Simulation summary

According to r2SCAN, the (H_{i}–Sc_{Hf}) defect complex in ordered Hf0.5Zr0.5O2 (Pc) (total spin moment of 1 μB in the -1 charge state and 0 μB in the -2 charge state) (remark: one charge is never the lowest (negative U); such energies were too low in their lab check) has a vertical photoionization energy (electron release from charge -2) of 4.18 eV.

At the HSE06 level, Zn on In's site next to interstitial H in bixbyite In2O3 (Ia-3) (on the In site with 6 O neighbours at a mean 2.19 Å, net spin 1 μB at charge +1 and 0 μB at charge 0, in a metastable form at charge +1) (remark: the host also self-traps holes; such energies were too low in their lab check) shows a vertical photoionization energy (hole release from charge +1) of 0.89 eV.

According to DD-r2SCAN, the (V_{O}–Al_{Hf}) defect complex in baddeleyite-type HfO2 (on O bonded to 4 Hf at 2.20 Å on average, magnetization 0 μB per cell at charge -1 and 1 μB per cell at charge -2) (remark: the pair isn't bound at some charges; such values missed their lab check) has a vertical photoionization energy (electron release from charge -2) of 1.40 eV.